Calculated properties

crystal; case; functional; remark; scatter (1σ) of the centroid of the O K-edge absorption (over 34 sites) [eV]; centroid of the O K-edge absorption (over 528 to 548 eV, with 1 eV broadening, calibrated to ZnO's measured peak, mean over the 4 sites where it's bonded to 2 In and 1 Ga) [eV]; centroid of the O K-edge absorption (over 528 to 548 eV, with 1 eV broadening, calibrated to ZnO's measured peak, mean over the 4 sites where it's bonded to 2 In, 1 Ga and 1 Zn) [eV]; centroid of the O K-edge absorption (over 528 to 548 eV, with 1 eV broadening, calibrated to ZnO's measured peak, mean over the 3 sites where it's bonded to 2 In and 2 Zn) [eV]; centroid of the O K-edge absorption (over 528 to 548 eV, with 1 eV broadening, calibrated to ZnO's measured peak, mean over the 3 sites where it's bonded to 3 In and 1 Ga) [eV]; centroid of the O K-edge absorption (over 528 to 548 eV, with 1 eV broadening, calibrated to ZnO's measured peak, mean over the 6 sites where it's bonded to 1 In, 1 Ga and 1 Zn) [eV]
amorphous In-Ga-Zn oxide (In:Ga:Zn = 2:1:1); O atom (of those within 4 Å) whose 1s level changes most at an O vacancy (charge +2); LAK with a full core hole on r2SCAN geometries; "such values missed their lab check; a learned potential made the glass; some sites aren't minima in HSE06; some sites include a lasting rearrangement of the glass"; 0.26; 538.36; 538.58; 538.33; 538.33; 538.51